First-principles data

In the lab, CaRuO3 (orthorhombic distorted perovskite, Pnma) shows a Debye temperature of 370 K (ceramic, calorimetric, from T^3 term, 3-10 K, thermal-relaxation calorimetry).
Q: What does GGA-PBE give for cubic perovskite CaRuO3?
A: The elastic constant C44 is 48.32 GPa, the highest spin moment of any atom is 1.076 Bohr magnetons, the ν_VRH is 0.322, the isotropic aggregate VP is 6.977 km s⁻¹, the polycrystalline transverse sound velocity is 3.576 km s⁻¹ and the Debye characteristic temperature from elastic data is 520.2 K.

Q: What does SevenNet-l3i5 (machine-learned potential) give for rhombohedral In5ScN6 (space group R3)?
A: The elastic constant C44 is 42.91 GPa, the ν_VRH is 0.336, the isotropic aggregate VP is 5.531 km s⁻¹, the polycrystalline transverse sound velocity is 2.746 km s⁻¹ and the Debye characteristic temperature from elastic data is 365.3 K.

Q: What does GGA-PBEsol give for rhombohedral LuAl2GaO6 (space group R3)?
A: The elastic constant C44 is 90.63 GPa, the ν_VRH is 0.297, the isotropic aggregate VP is 6.976 km s⁻¹, the polycrystalline transverse sound velocity is 3.746 km s⁻¹ and the Debye characteristic temperature from elastic data is 579.5 K.

Q: What does SevenNet-l3i5+D3(BJ) (machine-learned potential) give for trigonal ordered InTe0.25Se0.5S0.25 (space group P3m1)?
A: The elastic constant C44 is 7.02 GPa and the ν_VRH is 0.336.

Q: What does EAM (force field) give for CoAgCu (space group P3m1)?
A: The elastic constant C44 is 33.84 GPa.

Q: What does r²SCAN give for B2 ScCd (space group Pm-3m)?
A: The elastic constant C44 is 63.34 GPa, the ν_VRH is 0.278, the isotropic aggregate VP is 4.578 km s⁻¹, the polycrystalline transverse sound velocity is 2.540 km s⁻¹ and the Debye characteristic temperature from elastic data is 300.9 K.

Q: What does SevenNet-l3i5 (machine-learned potential) give for trigonal RhCuAl3 (space group P-3m1)?
A: The elastic constant C44 is 32.51 GPa, the ν_VRH is 0.359, the isotropic aggregate VP is 5.842 km s⁻¹, the polycrystalline transverse sound velocity is 2.739 km s⁻¹ and the Debye characteristic temperature from elastic data is 368.5 K.

When TiN (Fm-3m) is measured, the C44 is 170 GPa (cubic).
Task: estimate the GGA-PBE result for rock-salt TiN (space group Fm-3m).
Answer: elastic constant C44 160.1 GPa

In experiments on Ir (Fm-3m), the C44 is 256 GPa (fcc, 298 K).
Task: estimate the vdW-DF-cx result for fcc Ir (space group Fm-3m).
Answer: elastic constant C44 275.7 GPa

Q: What does EAM (force field) give for NiAg (space group R-3m)?
A: The elastic constant C44 is 33.44 GPa, the ν_VRH is 0.367, the isotropic aggregate VP is 4.309 km s⁻¹, the polycrystalline transverse sound velocity is 1.974 km s⁻¹ and the Debye characteristic temperature from elastic data is 271.2 K.

Task: estimate the PET-MAD-S 1.6 (machine-learned potential) result for hexagonal TaP (space group P-6m2).
Answer: elastic constant C44 164.9 GPa

Q: What does SevenNet-l3i5+D3(BJ) (machine-learned potential) give for rhombohedral ordered CdSn0.5Ge0.5O3 (space group R3) (fixed Zn2SnGeO6 cell)?
A: The elastic constant C44 is 64.55 GPa.